First-principles data

Q: What does the study of a defect in DD-RSH-CAM (with r2SCAN's lattice and size correction) give for As vacancy in NaMgAs (P4/nmm)?
A: The DD-RSH-CAM depth of the defect's deepest level from the nearer band edge is 0.62 eV.

Q: What does DFT-r2SCAN give for Nb43Hf6Ge23 (#6)?
A: The enthalpy of formation is -0.5 eV atom⁻¹.